First-principles data

InGaZnO4 (amorphous, quench rate = 3 K/ps), Ga atom (bonded to 4 O; 2.89 Å from the defect) at interstitial H (charge -1; as H on metal; nearest metals Ga at 1.6 Å, Zn at 1.8 Å, Zn at 2.5 Å, Ga at 2.6 Å and Zn at 2.7 Å) | HSE06 on r2SCAN geometries (remark: such values missed their lab check; a learned potential made the glass; usually not the lowest form at this charge) | quadrupole interaction constant C_Q of the ⁷¹Ga nucleus: -12.9 MHz